Simulation summary

ordered Cd0.8Hg0.2S0.8Se0.2 (010) (Cm) (film 6.2 angstroms in thickness) was studied in r2SCAN, where its IP equals 5.97 eV.
A neutral Mg-on-Ag antisite (8-fold site) in Mg4Au2Ag3 (P-3m1) (36-atom cell, from the pure elements) was studied in r2SCAN, where its ΔE_f equals 0.15 eV.
Within MACE-MPA-0 (machine-learned potential), InSn2 (001) (I4/mmm) (film 14.7 angstroms in thickness) is found to have a surface energy σ of 0.41 J/m^2.
Within LDA, IrSn4 (P4/nbm) (remark: doubtful: it includes the strain energy of another functional's geometry) is found to have an E_form of -0.23 eV per atom.
A neutral Cu vacancy defect in ZrAuCu4 (F-43m) (24-atom simulation cell, with respect to the elemental phases) was studied in r2SCAN-L (remark: doubtful: it includes the strain energy of another functional's geometry), where its ΔE_f equals 0.77 eV.
Within HSE06, RuNi2Ga3 (101) (P4/mmm) (film 8.4 angstroms in thickness) (remark: doubtful: it includes the strain energy of another functional's geometry) is found to have a surface energy σ of 2.04 J/m^2.
Within PBEsol, a (10-10) slab of Fe6Co5Ni (approximately 10 Å thick, {211} in cubic notation) is found to have a unit-cell parameter a of 3.960 Å, a b of 9.715 Å, a mean nearest-neighbor separation of 2.344 Å and a thickness excluding van der Waals radii of 8.993 Å.
Within PBEsol, PtNi2 (100) (C2/m) (film 11.6 angstroms in thickness) is found to have a near-Fermi-level density of states (DOS, window half-width ≈ 0.2 eV) of 1.642 states/eV per atom, a near-E_F spin polarization of -64.29 % and a highest spin moment of any atom of 0.852 Bohr magnetons.
Within r2SCAN, Ta2CN (11-20) (P-6m2) (film 4.5 angstroms in thickness) is found to have a surface energy σ of 3.11 J/m^2.
Within LDA, a neutral native Hg interstitial in HgRhF6 (R-3) (32-atom simulation cell, with respect to the elemental phases) (remark: doubtful: it includes the strain energy of another functional's geometry) is found to have a ΔE_f of -1.32 eV.
Within HSE06, CoPdAu2Sn4 (010) (C2/m) (film 10.3 angstroms in thickness) is found to have a computed VBM–CBM gap of 0.00 eV.
Within WC, La substituting for Ti in rock-salt TiN (Fm-3m) (1 in 27) is found to have a near-Fermi-level density of states (DOS, window half-width ≈ 0.4 eV) of 0.402 states/eV per atom.
A substitutional Sn impurity at the As site in As2S5 (C2/c) (1-in-8 replacement) was studied in rVV10, where its computed largest gap near E_F equals 0.489 eV and its computed gap between the highest occupied and lowest unoccupied levels equals 0.268 eV. Experiment gives undoped As2S5 (amorphous) an optical gap of 2.2 eV (optical absorption edge).
Within r2SCAN, a (100) slab of RuZn3 (ca. 7 Å thick, outermost zinc exchanged for cadmium) (remark: doubtful) is found to have a work function φ of 4.37 eV.
ordered LaFeSi0.75Ge1.25 (Cm) was studied in r2SCAN, where its near-Fermi-level density of states (DOS, window half-width ≈ 0.4 eV) equals 0.524 states/eV per atom and its mixing enthalpy with respect to P21/m LaFeSi2 and P21/m LaFeGe2 equals -10.39 meV atom⁻¹.
Within MACE-MPA-0 (machine-learned potential), a substitutional P impurity at the B site (6-fold site) in TaFeB (P31m) (1-in-9 replacement) is found to have a ΔE_sub of -0.27 eV.